Computed values

## CaTl2MoWO8 in R3m
BLYP results
directionally averaged hole effective mass (harmonic mean): 1.341 m₀